Simulation summary

Sn$_3$Ag$_8$ in C2/m by r²SCAN → formation enthalpy 0.05 eV per atom
BeZn$_3$Te$_4$ in I$\bar{4}$2m by r2SCAN+rVV10 → formation enthalpy -0.51 eV per atom
C5H3NI2 in Fmm2 by r2SCAN+rVV10 → formation enthalpy 0.14 eV per atom
Ni$_4$MgGd in F$\bar{4}$3m by r²SCAN → formation enthalpy -0.31 eV per atom
Zr$_3$HfN$_2$ in P$\bar{3}$m1 by GGA-PBEsol → formation enthalpy -1.32 eV per atom
RuH in Fm$\bar{3}$m by r²SCAN → formation enthalpy 0.14 eV per atom
Ba2YGaTe5 in Cmc21 by r2SCAN+rVV10 → formation enthalpy -1.55 eV per atom
LaBN$_2$ in P$\bar{1}$ by HSE → formation enthalpy -1.45 eV per atom
Au$_{12}$Pd$_5$Ba$_2$ in R$\bar{3}$m by r²SCAN → formation enthalpy -0.37 eV per atom
kesterite Cu2ZnSiS4 in I-4 by r²SCAN → formation enthalpy -0.68 eV per atom
In$_5$Rh$_2$ in C2/m by r²SCAN → formation enthalpy -0.36 eV per atom
Rh$_2$NiMg$_3$ in Cmmm by r²SCAN → formation enthalpy -0.38 eV per atom
Hf$_5$Ge$_3$C in P6$_3$/mcm, spin-paired calculation by r²SCAN → formation enthalpy -0.86 eV per atom
Ni2Ge in Pnma by r²SCAN → formation enthalpy -0.26 eV per atom [experiment: formation enthalpy = -110.1 kJ/mol]
K16Si8TeSe7S16 in Cm by r2SCAN+rVV10 → formation enthalpy -1.23 eV per atom
Ti4MoCo in P3m1 by r²SCAN → formation enthalpy -0.10 eV per atom
MnHoO$_4$ in I4$_1$/amd by r2SCAN+rVV10 → formation enthalpy -2.70 eV per atom
GaSrH$_5$ in Pnma by r²SCAN → formation enthalpy -0.30 eV per atom
Nb$_8$GaPr$_7$O$_{32}$ in C2 by r²SCAN → formation enthalpy -3.25 eV per atom
YNi2Ge3 in I4/mmm by r²SCAN → formation enthalpy -0.59 eV per atom
HfNF in R$\bar{3}$m by HSE → formation enthalpy -2.64 eV per atom
ZrCe$_2$N$_3$ in Immm by r²SCAN → formation enthalpy -1.75 eV per atom
La4IrTe3 in Cmmm by r2SCAN+rVV10 → formation enthalpy -1.56 eV per atom
Cd$_2$Au$_4$Sr in I4/mmm by r²SCAN → formation enthalpy -0.51 eV per atom
Sn$_2$Te$_5$ in C2/m by r²SCAN → formation enthalpy -0.11 eV per atom
CuIrO4 in Cmmm by r²SCAN → formation enthalpy -0.74 eV per atom
V$_4$KO$_9$ in Pc by r2SCAN+U → formation enthalpy -2.40 eV per atom
GaSc$_7$Y$_8$O$_{24}$ in P$\bar{1}$ by r2SCAN0 → formation enthalpy -3.81 eV per atom
HoBr$_2$F in P6$_3$/mmc by HSE06+D3 → formation enthalpy -2.85 eV per atom
Nb$_6$Sr$_{14}$O$_{29}$ in P1, spin-paired calculation by HSE → formation enthalpy -2.97 eV per atom
Bi$_2$O$_6$Se in C2/c by HSE → formation enthalpy -0.96 eV per atom
V3GeC in Cmcm by GGA-PBEsol → formation enthalpy -0.55 eV per atom